Computed values

r2SCAN meta-GGA run on orthorhombic AlSbTi₆ (Amm2) finished: C11 = 232 GPa, C12 = 79.6 GPa, C13 = 64.6 GPa, C22 = 184 GPa, C23 = 83.1 GPa, C33 = 210 GPa
r2SCAN meta-GGA run on rhombohedral Cu₄S₁₆Sn₇ (R3m) finished: E_f = -0.46 eV/atom
r2SCAN+U+rVV10 run on monoclinic AsCl₆CoRb (C2) finished: b-axis hole effective mass = 5.0 mₑ, hole mass along an axis tilted 10° from [101̄] = 5.9 mₑ, hole mass along an axis tilted 18° from [101] = 7.6 mₑ
r2SCAN meta-GGA run on WMoC2 (Pmm2) finished: ε″ (interband, 3 eV) = 24, ε″ (interband, 5 eV) = 13
r2SCAN meta-GGA run on orthorhombic CaCuZn (Pnma) finished: L* (CIELAB colour) = 87, color coordinate a* = -3, b* = 3, colour coordinate C* (CIELAB) = 4
r2SCAN meta-GGA run on monoclinic Ca₂HfN₄Nb (P2/m) finished: worst-axis resistivity scaling figure of merit ρ0 × λ = 21.6 ×10⁻¹⁶ Ω m²
r2SCAN+U+rVV10 run on orthorhombic AuCoCs₂I₆ (Fmmm) finished: absolute value of the spin moment μS at the Co site (SOC included) = 2.37 μB, absolute value of the spin moment μS at the Au site (SOC included) = 0.16 μB
r2SCAN meta-GGA run on Mo3B2 (Immm) finished: NN B–B separation = 1.75 angstrom, Mo–B nearest-neighbor distance = 2.23 angstrom
r2SCAN meta-GGA run on SrLa4Mg5 (P4/mmm) finished: DOS(EF) = 0.84 per eV per atom
r2SCAN meta-GGA run on orthorhombic AsCa₂Pt₂ (Immm) finished: DOS at EF with SOC = 0.17 per eV per atom
r2SCAN meta-GGA run on hexagonal Ga₃Pd₂Sc (P6/mmm) finished: cell volume per atom = 16.5 Å³ per atom
r2SCAN meta-GGA run on orthorhombic Al₄Ba₃Zn (Pmmn) finished: cell volume per atom = 31.5 Å³ per atom
r2SCAN meta-GGA run on tetragonal Ir₅NiRu₄ (P4/mmm) finished: magnetic moment = 0.05 μ_B/atom
r2SCAN+rVV10 run on triclinic C₇H₉N₂O₄P (P1̄) finished: E_f = -0.57 eV/atom
r2SCAN+rVV10 run on orthorhombic DyPaPo₄ (Imm2) finished: cell volume per atom = 32.8 Å³ per atom
r2SCAN meta-GGA run on monoclinic Ag₇Ca₃Ge₄ (C2/m) finished: average Bader volume of Ca = 14.2 Å³, average Bader volume of Ag = 21.5 Å³, average Bader volume of Ge = 22.7 Å³